SiCl3I adsorbate on (021)-oriented C49 TiSi2 terminated by its Si plane (lattice constants a < c < b) | optB88-vdW//rev-vdW-DF2 (remark: the same calculation in rev-vdW-DF2 missed its lab check on binding energies) | ΔG_ads (harmonic approximation, 200 °C, 10 Pa) 0.73 eV | ΔG_ads (harmonic approximation, 300 °C, 10 Pa) 0.99 eV | ΔG_ads (harmonic approximation, 400 °C, 10 Pa) 1.24 eV
SiCl3N(CH3)2 on the silicon-terminated IrSi(011) surface, Miller index referred to axes b < a < c | r2SCAN+rVV10//rev-vdW-DF2 (remark: the same calculation in rev-vdW-DF2 missed its lab check on binding energies) | ΔG_ads (harmonic approximation, 200 °C, 10 Pa) 0.17 eV | ΔG_ads (harmonic approximation, 300 °C, 10 Pa) 0.47 eV | ΔG_ads (harmonic approximation, 400 °C, 10 Pa) 0.76 eV
C2H2 adsorbed on Al/Ni-terminated NiAl(110) | rev-vdW-DF2 (remark: this method missed its lab check on binding energies) | ΔG_ads (harmonic approximation, 200 °C, 10 Pa) -0.89 eV | ΔG_ads (harmonic approximation, 300 °C, 10 Pa) -0.63 eV | ΔG_ads (harmonic approximation, 400 °C, 10 Pa) -0.37 eV
NH3 on Ni-terminated delta-Ni2Si(100) (axes b < a < c) | optB88-vdW//rev-vdW-DF2 (remark: the same calculation in rev-vdW-DF2 missed its lab check on binding energies) | ΔG_ads (harmonic approximation, 200 °C, 10 Pa) -0.10 eV | ΔG_ads (harmonic approximation, 300 °C, 10 Pa) 0.12 eV | ΔG_ads (harmonic approximation, 400 °C, 10 Pa) 0.33 eV
dmbd adsorbed on Ru(10-11), dmbd: 2,3-dimethylbutadiene | r2SCAN+rVV10//rev-vdW-DF2 (remark: the same calculation in rev-vdW-DF2 missed its lab check on binding energies) | ΔG_ads (harmonic approximation, 200 °C, 10 Pa) -1.77 eV | ΔG_ads (harmonic approximation, 300 °C, 10 Pa) -1.48 eV | ΔG_ads (harmonic approximation, 400 °C, 10 Pa) -1.19 eV
O2 adsorbed on the Co/Si termination of CoSi(100) | r2SCAN+rVV10//rev-vdW-DF2 (remark: the same calculation in rev-vdW-DF2 missed its lab check on binding energies; some starts fell apart, so it may be short-lived; the slab's lower magnetic state isn't used) | ΔG_ads (harmonic approximation, 200 °C, 10 Pa) -1.06 eV | ΔG_ads (harmonic approximation, 300 °C, 10 Pa) -0.82 eV | ΔG_ads (harmonic approximation, 400 °C, 10 Pa) -0.57 eV
Si2H6 adsorbed on Cu(111) | r2SCAN+rVV10//rev-vdW-DF2 (remark: the same calculation in rev-vdW-DF2 missed its lab check on binding energies; an adsorbate has partly split) | ΔG_ads (harmonic approximation, 200 °C, 10 Pa) -0.31 eV | ΔG_ads (harmonic approximation, 300 °C, 10 Pa) -0.06 eV | ΔG_ads (harmonic approximation, 400 °C, 10 Pa) 0.19 eV
Al(N(CH3)2)I2(ads) on Al3Sc(111) terminated by a mixed Al/Sc layer | r2SCAN+rVV10//rev-vdW-DF2 (remark: the same calculation in rev-vdW-DF2 missed its lab check on binding energies) | ΔG_ads (harmonic approximation, 200 °C, 10 Pa) -1.00 eV | ΔG_ads (harmonic approximation, 300 °C, 10 Pa) -0.72 eV | ΔG_ads (harmonic approximation, 400 °C, 10 Pa) -0.44 eV
atomic Cl adsorbed on Mo(110) | RPBE//rev-vdW-DF2 (remark: the same calculation in rev-vdW-DF2 missed its lab check on binding energies) | ΔG_ads (harmonic approximation, 200 °C, 10 Pa) -2.81 eV | ΔG_ads (harmonic approximation, 300 °C, 10 Pa) -2.60 eV | ΔG_ads (harmonic approximation, 400 °C, 10 Pa) -2.39 eV
CHCNH2* on Co(0001) | rev-vdW-DF2 (remark: this method missed its lab check on binding energies) | ΔG_ads (harmonic approximation, 200 °C, 10 Pa) -1.81 eV | ΔG_ads (harmonic approximation, 300 °C, 10 Pa) -1.54 eV | ΔG_ads (harmonic approximation, 400 °C, 10 Pa) -1.27 eV
surface-bound MoF3 on (001)-oriented, Mo/N-terminated beta-phase Mo2N | rev-vdW-DF2 (remark: this method missed its lab check on binding energies) | ΔG_ads (harmonic approximation, 200 °C, 10 Pa) -3.31 eV | ΔG_ads (harmonic approximation, 300 °C, 10 Pa) -3.01 eV | ΔG_ads (harmonic approximation, 400 °C, 10 Pa) -2.72 eV
C6H6* on Ir(211) | rev-vdW-DF2 (remark: this method missed its lab check on binding energies) | ΔG_ads (harmonic approximation, 200 °C, 10 Pa) -1.36 eV | ΔG_ads (harmonic approximation, 300 °C, 10 Pa) -1.08 eV | ΔG_ads (harmonic approximation, 400 °C, 10 Pa) -0.82 eV
Al(C2H5)2Cp adsorbed on Al/Rh-terminated RhAl(110) | optB88-vdW//rev-vdW-DF2 (remark: the same calculation in rev-vdW-DF2 missed its lab check on binding energies) | ΔG_ads (harmonic approximation, 200 °C, 10 Pa) -0.72 eV | ΔG_ads (harmonic approximation, 300 °C, 10 Pa) -0.38 eV | ΔG_ads (harmonic approximation, 400 °C, 10 Pa) -0.05 eV
CH3CHCH2 adspecies on the Si termination of TaSi2(10-12) | rev-vdW-DF2 (remark: this method missed its lab check on binding energies) | ΔG_ads (harmonic approximation, 200 °C, 10 Pa) 0.33 eV | ΔG_ads (harmonic approximation, 300 °C, 10 Pa) 0.61 eV | ΔG_ads (harmonic approximation, 400 °C, 10 Pa) 0.88 eV
Al(N(CH3)2)2(Me-amd)* on Al–Ir-terminated IrAl(110), Me-amd: N,N'-dimethylacetamidinate | r2SCAN+rVV10//rev-vdW-DF2 (remark: the same calculation in rev-vdW-DF2 missed its lab check on binding energies) | ΔG_ads (harmonic approximation, 200 °C, 10 Pa) -1.16 eV | ΔG_ads (harmonic approximation, 300 °C, 10 Pa) -0.77 eV | ΔG_ads (harmonic approximation, 400 °C, 10 Pa) -0.37 eV
CO2 adspecies on the Al termination of Al3Ta(110) | optB88-vdW//rev-vdW-DF2 (remark: the same calculation in rev-vdW-DF2 missed its lab check on binding energies) | ΔG_ads (harmonic approximation, 200 °C, 10 Pa) 0.15 eV | ΔG_ads (harmonic approximation, 300 °C, 10 Pa) 0.40 eV | ΔG_ads (harmonic approximation, 400 °C, 10 Pa) 0.65 eV
SiH4 adspecies on the Si termination of Mo3Si(110) | optB88-vdW//rev-vdW-DF2 (remark: the same calculation in rev-vdW-DF2 missed its lab check on binding energies) | ΔG_ads (harmonic approximation, 200 °C, 10 Pa) -0.06 eV | ΔG_ads (harmonic approximation, 300 °C, 10 Pa) 0.19 eV | ΔG_ads (harmonic approximation, 400 °C, 10 Pa) 0.43 eV
NH3 adsorbed on the N/Ti termination of TiN(100) | rev-vdW-DF2 (remark: this method missed its lab check on binding energies) | ΔG_ads (harmonic approximation, 200 °C, 10 Pa) 0.26 eV | ΔG_ads (harmonic approximation, 300 °C, 10 Pa) 0.47 eV | ΔG_ads (harmonic approximation, 400 °C, 10 Pa) 0.68 eV
surface-bound O2 on (10-11)-oriented hexagonal MoSi2 with silicon termination | RPBE//rev-vdW-DF2 (remark: the same calculation in rev-vdW-DF2 missed its lab check on binding energies) | ΔG_ads (harmonic approximation, 200 °C, 10 Pa) -1.01 eV | ΔG_ads (harmonic approximation, 300 °C, 10 Pa) -0.77 eV | ΔG_ads (harmonic approximation, 400 °C, 10 Pa) -0.53 eV
SiH3N(C(CH3)(NCH(CH3)2))(CH(CH3)2) on the Ni/Si-terminated NiSi(111) surface | r2SCAN+rVV10//rev-vdW-DF2 (remark: the same calculation in rev-vdW-DF2 missed its lab check on binding energies) | ΔG_ads (harmonic approximation, 200 °C, 10 Pa) 0.01 eV | ΔG_ads (harmonic approximation, 300 °C, 10 Pa) 0.33 eV | ΔG_ads (harmonic approximation, 400 °C, 10 Pa) 0.64 eV
CH3NCNCH3 adspecies on the Si termination of CoSi2(111) | optB88-vdW//rev-vdW-DF2 (remark: the same calculation in rev-vdW-DF2 missed its lab check on binding energies) | ΔG_ads (harmonic approximation, 200 °C, 10 Pa) -0.93 eV | ΔG_ads (harmonic approximation, 300 °C, 10 Pa) -0.63 eV | ΔG_ads (harmonic approximation, 400 °C, 10 Pa) -0.34 eV
AlBrI2 adsorbed on Al-terminated γ-TiAl(110) | r2SCAN+rVV10//rev-vdW-DF2 (remark: the same calculation in rev-vdW-DF2 missed its lab check on binding energies; some starts fell apart, so it may be short-lived; the slab's lower magnetic state isn't used) | ΔG_ads (harmonic approximation, 200 °C, 10 Pa) -0.99 eV | ΔG_ads (harmonic approximation, 300 °C, 10 Pa) -0.72 eV | ΔG_ads (harmonic approximation, 400 °C, 10 Pa) -0.45 eV
SiCl2 on CsCl-structured RuSi(110), mixed Ru/Si termination | RPBE//rev-vdW-DF2 (remark: the same calculation in rev-vdW-DF2 missed its lab check on binding energies) | ΔG_ads (harmonic approximation, 200 °C, 10 Pa) -0.51 eV | ΔG_ads (harmonic approximation, 300 °C, 10 Pa) -0.26 eV | ΔG_ads (harmonic approximation, 400 °C, 10 Pa) 0.00 eV
Al(CH3CH(CH2)CH3)Br2 adsorbed at the (110) face of Al3Ti with Al termination | optB88-vdW//rev-vdW-DF2 (remark: the same calculation in rev-vdW-DF2 missed its lab check on binding energies) | ΔG_ads (harmonic approximation, 200 °C, 10 Pa) -0.62 eV | ΔG_ads (harmonic approximation, 300 °C, 10 Pa) -0.34 eV | ΔG_ads (harmonic approximation, 400 °C, 10 Pa) -0.06 eV